{"formula": "Al3V with an amorphous structure", "case": "melt-quenched", "xc": "PBEsol", "remark": "a learned potential made the glass", "typical distance from V to the nearest V [Å]": 2.52, "typical distance from V to the nearest Al [Å]": 2.55, "typical distance from Al to the nearest Al [Å]": 2.62}
{"formula": "Si2V", "sg": "P6222, no. 180", "case": "antisite mixing between the sublattices, long-range order parameter 0.90, where 1 is ordered and 0 random", "xc": "PBEsol", "typical distance from V to the nearest V [Å]": 3.06, "typical distance from V to the nearest Si [Å]": 2.48, "typical distance from Si to the nearest Si [Å]": 2.47}